Formula & Case & Functional & Remark & Result & expt. \\
\hline
2H-AgAlO$_2$ & Pt$_\text{Al}$, x_Pt = 12.5% & SCAN0 & doubtful & total magnetic moment per cell 0.500 Bohr magnetons; largest on-site spin moment 0.268 Bohr magnetons & - \\
cubic ZnS & Rh$_\text{Zn}$, x_Rh = 6.25% & LDA & doubtful & calculated maximum bandgap in the neighbourhood of the Fermi energy 0.681 eV & undoped ZnS (β, F-43m): band gap 3.54 eV (300 K) \\